Compound	Space group	Case	Functional	Remark	Result
O4Rh2Zn	Fd-3m	Li incorporated on the Zn sublattice, under the most favorable growth conditions for the defect	r²SCAN with HSE06 band edges	further charges may be stable	defect formation energy at mid-gap -0.29 eV
AgAlP2S6	Fdd2	F incorporated on the S sublattice, crystallographic site 16b, atomic coordinates (0.03, 0.27, 0.66)	r²SCAN with HSE06 band edges	-	(-/+) charge transition level above the VBM 1.36 eV; (-/+) charge transition level below the CBM 1.80 eV
Fe3Co2Al3	R3m	(0001) surface, ending in Al over Co and, on the other side, ending in Fe over Al, Co and Fe	r²SCAN	-	surface energy γ̄ (mean of top and bottom surfaces) 2.35 J/m^2; mean direction-averaged surface stress (tensile positive) 0.1 N/m
MgO	-	Ni interstitial migration, net charge 0	CCSD(T) embedded in RPA+	this method missed its lab check	three-dimensional diffusion barrier 0.48 eV
Hf2N2S	P-3m1	(10-10) surface plane, terminated by a half-occupied layer of S over HfN, from the bulk band edges	r²SCAN	-	VBM depth below vacuum 5.80 eV
SrAu3Ga4	P4/mmm	(102) surface, ending in Ga over AuGa	r²SCAN	-	isotropic part of the surface stress tensor (positive for tension) 0.2 N/m
CdMg5S6	C2/m	Cd vacancy, under the most favorable growth conditions for the defect	r²SCAN with HSE06 band edges	further charges may be stable	formation energy (charge +4, Fermi level at VBM) 0.66 eV; formation energy (charge +2, Fermi level at VBM) 0.84 eV; formation energy (charge +1, Fermi level at VBM) 1.94 eV; formation energy (charge 0, Fermi level at VBM) 2.21 eV; formation energy (charge -2, Fermi level at VBM) 3.18 eV
wurtzite-stannite Cu2MgSe4Si	-	Cu-on-Mg antisite	r²SCAN with HSE06 band edges	-	no. of unpaired electrons for defect charge 0 1; no. of unpaired electrons for defect charge -1 0.00